Computed values

Q: What does HSE06 hybrid DFT give for wurtzite-type ZnO with sodium substituted on 4.17% and aluminum on 4.17% of the cation sites (fully relaxed Zn44Na2Al2O48 supercell, one special quasi-random structure) (remark: this method missed its lab check)?
A: The computed band gap (counting any defect levels) is 2.56 eV.

Q: What does HSE06 on r2SCAN+rVV10 geometries give for (Zn, Ta) co-doped TiO2 in the α-PbO2 structure (1 Zn and 2 Ta on Ti sites per 8 f.u.) (relaxed to zero stress, lowest-energy configuration sampled, SG C2) (remark: not checked against measurements; the α-PbO2-type cell's phonons weren't tested)?
A: The computed band gap is 4.35 eV.